Calculated properties

According to r2SCAN+rVV10, I4_1/amd WB(001) with an Imma BaAg2(011) overlayer has an ideal work of separation of 1.76 J/m^2, a minimum atom–atom distance between film and substrate of 2.19 Å and a ΔΦ (BaAg2 relative to WB) of -2.29 eV. According to r2SCAN+rVV10, Fm-3m TiC(100) with an I4/m Zr5Te4(110) overlayer has an ideal work of separation of 1.31 J/m^2, a minimum atom–atom distance between film and substrate of 2.23 Å and a ΔΦ (Zr5Te4 relative to TiC) of -1.08 eV. According to r2SCAN+rVV10, P63/mcm Sc5Si3(0001) on Fm-3m Cu(111) has an ideal work of separation of 2.80 J/m^2, a minimum atom–atom distance between film and substrate of 2.33 Å and a ΔΦ (Sc5Si3 relative to Cu) of -0.707 eV. At the r2SCAN+rVV10 level, Pnma MoO3(100) with an I4_1/amd TiO2(112) overlayer shows an ideal work of separation of 0.534 J/m^2, a minimum atom–atom distance between film and substrate of 2.30 Å and an interface dipole Δ of 1.11 eV. According to r2SCAN+rVV10, C2/m Ga2O3(100) with an I-42d AgAlTe2(103) overlayer has an ideal work of separation of 0.390 J/m^2, a minimum atom–atom distance between film and substrate of 1.83 Å and an interface dipole Δ of 0.660 eV. At the r2SCAN+rVV10 level, Fm-3m Al(110) on Pm-3m TlCl(110) (remark: this method failed a lab check: work of separation) shows an ideal work of separation of 0.525 J/m^2. According to r2SCAN+rVV10, Pm-3m VIr3(100) with a Pnma SrRuO3(010) overlayer has an ideal work of separation of 5.06 J/m^2, a minimum atom–atom distance between film and substrate of 1.83 Å and a ΔΦ (SrRuO3 relative to VIr3) of -0.581 eV. According to r2SCAN+rVV10, P2/c YTaO4(001) with a Pmc2_1 AlInN2(010) [wurtzite (10-10)] overlayer has an ideal work of separation of 1.52 J/m^2, a minimum atom–atom distance between film and substrate of 2.14 Å and an interface dipole Δ of -0.257 eV. According to r2SCAN+rVV10, I4_1/a SrWO4(112) with a F-43m BN(110) overlayer has an ideal work of separation of 0.902 J/m^2, a minimum atom–atom distance between film and substrate of 1.48 Å and an interface dipole Δ of 1.35 eV. According to r2SCAN+rVV10, P42/mnm GeO2(100) on I4/mmm CaO2(001) has an ideal work of separation of 0.299 J/m^2, a minimum atom–atom distance between film and substrate of 2.60 Å and an interface dipole Δ of 0.313 eV. According to r2SCAN+rVV10, P-4m2 AlInAs2(100) [zincblende (110)] on F-43m ZnTe(100), fit 2 has an ideal work of separation of 0.484 J/m^2, a minimum atom–atom distance between film and substrate of 2.39 Å and an interface dipole Δ of -0.00974 eV. According to r2SCAN+rVV10, Cmc2_1 Bi2GeO5(100) with an Im-3m K(100) overlayer (remark: this method failed a lab check: work of separation) has an ideal work of separation of 0.956 J/m^2. According to r2SCAN+rVV10, Pm-3m BaZrO3(100) with a Pm-3m LaCd(110) overlayer, fit 2 (remark: this method failed a lab check: work of separation) has an ideal work of separation of 1.75 J/m^2. At the r2SCAN+rVV10 level, P63/mmc Ta3AlC2(0001) on Im-3m W(110) shows an ideal work of separation of 5.80 J/m^2, a minimum atom–atom distance between film and substrate of 2.65 Å and a ΔΦ (Ta3AlC2 relative to W) of 0.0933 eV. According to r2SCAN+rVV10, I41/amd Sn(101) on Pnma PdGe(111), fit 2 has an ideal work of separation of 1.81 J/m^2, a minimum atom–atom distance between film and substrate of 2.62 Å and a ΔΦ (Sn relative to PdGe) of -0.0645 eV. At the r2SCAN+rVV10 level, Fm-3m SrS(100) with a Cmcm YBO3(100) overlayer shows an ideal work of separation of 0.993 J/m^2, a minimum atom–atom distance between film and substrate of 2.59 Å and an interface dipole Δ of -0.0179 eV. At the r2SCAN+rVV10 level, Pnma SrZrO3(010) with a P6_3mc MoN(10-10) overlayer, fit 2 (remark: this method failed a lab check: work of separation) shows an ideal work of separation of 2.08 J/m^2. At the r2SCAN+rVV10 level, P6/mmm LaGa2(10-12) on Fm-3m ThO2(110), fit 2 (remark: this method failed a lab check: work of separation) shows an ideal work of separation of 1.26 J/m^2. At the r2SCAN+rVV10 level, R-3c Al2O3(0001) with a R-3m RbHoSe2(0001) overlayer, fit 2 shows an ideal work of separation of 0.435 J/m^2, a minimum atom–atom distance between film and substrate of 2.72 Å and an interface dipole Δ of -1.29 eV. According to r2SCAN+rVV10, P-6m2 WC(10-11) with a P6_3/mmc Co(10-11) overlayer, fit 2 has an ideal work of separation of 4.71 J/m^2, a minimum atom–atom distance between film and substrate of 2.08 Å and a ΔΦ (Co relative to WC) of 0.591 eV. According to r2SCAN+rVV10, Fm-3m KCl(100) with an Im-3m Ta(100) overlayer (remark: this method failed a lab check: work of separation) has an ideal work of separation of 0.375 J/m^2. At the r2SCAN+rVV10 level, I4/mmm Ca4Bi2O(001) with a Fm-3m LaS(100) overlayer (remark: this method failed a lab check: work of separation) shows an ideal work of separation of 0.608 J/m^2. According to r2SCAN+rVV10, P4/nmm Ba2OTe(001) with a P6_3/mmc LiNbO2(0001) overlayer has an ideal work of separation of 0.848 J/m^2, a minimum atom–atom distance between film and substrate of 2.55 Å and an interface dipole Δ of -1.41 eV. At the r2SCAN+rVV10 level, P6_3/mmc Na3As(0001) with an Im-3m K(111) overlayer (remark: this method failed a lab check: work of separation) shows an ideal work of separation of 0.291 J/m^2.